Computed values

amorphous SiO2 with 4.1 OH per nm², reaction O-H* + Mo(C6H6)2 → O-Mo(C6H6)(C6H6·H)* at a full inhibitor layer of acetic acid (bound by AcOH + OH* → C2H3O2* + H2O; 3.4 per nm²), less one molecule per cell,, 1.45 nm² cell | optB88-vdW//r2SCAN+rVV10 (remark: not checked against measurements; a structure isn't fully relaxed; an unconfirmed saddle; one patch of a glass that a learned potential made; the slab has a lower form) | ΔE‡ relative to the separated reactants: 0.81 eV | TS energy on the inhibited surface relative to that on the uninhibited surface, each at its best site: 1.23 eV